DFT results

* Pu2Ti2O5S2 in I4/mmm, No. 139: DFT (r2SCAN) mean Bader charge (Pu) 2.00 e, mean Bader charge (Ti) 2.28 e, mean Bader charge (O) -1.23 e, mean Bader charge (S) -1.20 e
* Ag2ZrF7 in C2/c: DFT (r2SCAN) (remark: elastically unstable) elastic constant (C44) -0.3 GPa, elastic constant (C55) 26.9 GPa, elastic constant (C66) 25.6 GPa, elastic constant (C15) -2.8 GPa, elastic constant (C25) -6.4 GPa, elastic constant (C35) -25.9 GPa
* RbGaPH in P3m1, No. 156: DFT (r2SCAN) hole mass (in the ab plane) 0.75 m_e, hole mass (along c) 0.77 m_e
* LaZn3Ga in I4mm, No. 107: DFT (r2SCAN) states at the Fermi level 0.37 per eV per atom